Computed values

HSE06-D3(BJ)//r²SCAN+rVV10 with a CCSD(T) cluster correction gives the reaction O-AlMe2* + H2 → O-AlHMe* + CH4 (co-reactant's ligand exchange; following O-H* + AlMe3 → O-AlMe2* + CH4; the grafted Al is bonded to one O and one OH of the surface) on (101) face of α-cristobalite (SiO$_2$) bearing 4.9 single silanols (≡Si–OH) per square nanometre (calculated in a cell of 1.63 square nanometers) (remark: not checked against measurements; includes a rearrangement after desorption) a ΔE$_{des}$ (gaseous product) of -0.53 eV.